| crystal | symmetry | case | functional | remark | ⟨d_NN⟩ [Å] | film thickness t from the outermost nuclear positions [Å] | separation of the closest pair of atoms [Å] |
|---|---|---|---|---|---|---|---|
| (101̄0)-oriented In₂V₄CN surface | #164 | 7.8-Å-thick slab | DFT-PBEsol | - | 2.176 | 7.347 | 1.885 |
| (1 0 0)-oriented AlGa₂In₂Sb₅ surface | #119 | 8.9-Å-thick slab | hybrid DFT (HSE06) | - | 2.694 | 7.505 | 2.633 |
| ZnAlPS | R3m | (11-20) surface, 5.7 Å film | hybrid DFT (HSE06) | - | 2.286 | 4.252 | 2.226 |
| (1 0 0)-oriented La₄SSe₅ surface | #71 | 8.6-Å-thick slab | DFT (r2SCAN) | - | 2.846 | 7.416 | 2.689 |
| RbK2OsO4 | I-4m2 | (100) surface, 9.5 Å film | DFT (r2SCAN) | - | 2.160 | 8.533 | 1.785 |
| (112̄0)-oriented ZrHfN surface | #156 | 4.8-Å-thick slab | DFT (r2SCAN) | - | 2.110 | 3.206 | 2.042 |
| (1 0 0)-oriented In₂Co surface | #70 | 5.2-Å-thick slab | DFT (r2SCAN) | - | 2.549 | 3.907 | 2.396 |
| (0001)-oriented Co₃Ti surface | #166 | 18.4-Å-thick slab | DFT (r2SCAN) | doubtful | 2.472 | 16.84 | 2.411 |